Simulation summary

Compound, Theory, Remark, Result
C2/c Bi2Ti4O11(100) on P-3m1 CaMg2As2(0001), r2SCAN+rVV10, -, work of separation (WoS) 0.79 J/m²; minimum atom–atom distance between film and substrate 1.90 Å; interfacial dipole shift 0.09 eV
amorphous B0.7Al0.3O1.5 on WS2 monolayer, r2SCAN with hybrid band edges, a learned potential made the glass; this method failed its lab check, conduction-edge offset (B0.7Al0.3O1.5 minus WS2) 2.328 eV; valence-edge offset (barrier for holes from WS2 into B0.7Al0.3O1.5) 4.826 eV
cubic LaH2(111) deposited on cubic TiN(100), r2SCAN+rVV10, -, work of separation (WoS) 1.18 J/m²; minimum atom–atom distance between film and substrate 1.92 Å; ΔΦ (LaH2 relative to TiN) -0.25 eV
P63/mmc Ru(0001) on P63/mmc MoTe2(0001), r2SCAN+rVV10, -, minimum atom–atom distance between film and substrate 2.62 Å; interfacial dipole shift 0.77 eV